First-principles data

1. SiH(CH$_3$)$_3$ adsorbed on Mo(110) with an Si precoverage of 10.7 nm⁻², 1.12 nm² cell: RPBE//rev-vdW-DF2 (remark: the same calculation in rev-vdW-DF2 missed its lab check on clean surfaces) binding energy to the surface (negative if bound) 0.24 eV
2. HCl on NiSi$_2$(111) with Si termination and an Cl precoverage of 9.5 per nm², 1.15 nm² cell: RPBE//rev-vdW-DF2 (remark: the same calculation in rev-vdW-DF2 missed its lab check on clean surfaces; the surface itself rearranges) binding energy to the surface (negative if bound) 0.03 eV, ΔΔE_ads vs. clean surface (positive = weaker binding) 0.02 eV
3. RuO4 adsorbed on aminated monoclinic HfO2(001), with 3.8 bridging NH2 and 3.8 bridging OH per nm², coverage 0.95 per nm², intact: ωB97M-V//r²SCAN+rVV10 (remark: not checked against measurements; the surface is metastable, as it has a lower form) ΔE$_{ads}$ (negative means binding) -0.52 eV
4. CoCp(CO)2 adsorbed on hydroxylated wurtzite ZnO(10-10), with 3.0 terminal OH, 3.0 bridging OH and 3.0 H2O per nm², coverage 0.75 per nm², intact: ωB97M-V//r²SCAN+rVV10 (remark: not checked against measurements) ΔE$_{ads}$ (negative means binding) -0.61 eV
5. AlH$_3$(N(CH$_3$)$_3$) adsorbate on the Al/Ru-terminated (110) surface of RuAl: r²SCAN+rVV10//rev-vdW-DF2 (remark: the same calculation in rev-vdW-DF2 missed its lab check; the slab's lower magnetic state isn't used) binding energy to the surface (negative if bound) -4.13 eV, formation energy (reference phases: Al(s), CH$_4$(g), NH$_3$(g), H$_2$(g)) -1.21 eV
6. Ti(CH3)2Cp2 adsorbed on Si-terminated C54-TiSi2(111) precovered with 5.5 I per nm², 1.82 nm² cell: RPBE//rev-vdW-DF2 (remark: the same calculation in rev-vdW-DF2 missed its lab check on clean surfaces; the surface itself rearranges) binding energy to the surface (negative if bound) 0.43 eV, ΔΔE_ads vs. clean surface (positive = weaker binding) 0.06 eV
7. Rh(hfac)(CO)2 adsorbed on Rh(211) precovered with 5.6 O per nm², 1.78 nm² cell, hfac: hexafluoroacetylacetonate: r²SCAN+rVV10//rev-vdW-DF2 (remark: the same calculation in rev-vdW-DF2 missed its lab check on clean surfaces; the slab's lower magnetic state isn't used) binding energy to the surface (negative if bound) -2.75 eV
8. Al(C$_2$H$_5$)$_3$ on the Al/Rh-terminated (110) surface of RhAl at an initial F coverage of 9.9 atoms nm⁻², 1.01 nm² cell: RPBE//rev-vdW-DF2 (remark: the same calculation in rev-vdW-DF2 missed its lab check on clean surfaces; the surface itself rearranges; the layer rearranges into a lower form than its reference; it may split as it lands; the layer has a lower arrangement that the search missed; the search may have missed a lower arrangement of the layer; may include a further rebuilding of the surface) binding energy to the surface (negative if bound) -0.39 eV
9. GaMe3 adsorbed on AlN(10-10), with one OH on each top Al and one H on each top N, coverage 1.08 per nm², intact: HSE06-D3//r²SCAN+rVV10 (remark: not checked against measurements; the surface is metastable, as it has a lower form) ΔE$_{ads}$ (negative means binding) -1.00 eV
10. MoCl$_4$ on Si-terminated tetragonal MoSi$_2$(112) at an initial Si adatom coverage of 16.9 × 10¹⁴ cm⁻², 1.24 nm² cell: rev-vdW-DF2 (remark: this method missed its lab check on clean surfaces; the surface itself rearranges; the layer rearranges into a lower form than its reference; the layer has a lower arrangement that the search missed) binding energy to the surface (negative if bound) -2.89 eV
11. TaCl5 adsorbed on Si-terminated TaSi2(10-12) precovered with 3.9 N(CH3)2 per nm², 1.53 nm² cell: optB88-vdW//rev-vdW-DF2 (remark: the same calculation in rev-vdW-DF2 missed its lab check on clean surfaces) binding energy to the surface (negative if bound) -0.89 eV
12. MoO$_2$Br on Mo$_3$Si(110) with Si termination and an O precoverage of 11.8 per nm², 1.35 nm² cell: r²SCAN+rVV10//rev-vdW-DF2 (remark: the same calculation in rev-vdW-DF2 missed its lab check on clean surfaces; the surface itself rearranges; the layer rearranges into a higher form than its reference, and a lower one may exist; the layer has a lower arrangement that the search missed) binding energy to the surface (negative if bound) -4.47 eV